Computed values

B4C2SeS (I-4)
functional: HSE06
density ρ: 4.021 g/cc
mean nearest-neighbor separation: 1.740 Å
mean interatomic distance between sulfur and its 4 nearest neighbouring atoms: 1.986 Å
mean interatomic distance between selenium and its 4 nearest neighbouring atoms: 2.039 Å

WCoGe (Pnma)
functional: HSE06
calculated VBM–CBM gap: 0.0 eV